* amorphous InGaZnO4 of low density (4.75 g/cm³), O atom (bonded to 3 In and 1 Zn; 3.89 Å from the defect) at an O vacancy holding one H (charge -1; as H on metal; the missing O was bonded to 1 In, 1 Ga and 2 Zn; nearest metals Zn at 1.7 Å, Ga at 2.0 Å, Zn at 2.3 Å, In at 2.5 Å and Zn at 3.2 Å): LAK on r²SCAN geometries (remark: such values missed their lab check; a learned potential made the glass; it may ionize in a larger cell; metals trap two of the electrons, and in HSE06 such forms are almost never as stable as charge +1) C_Q(¹⁷O) 3.65 MHz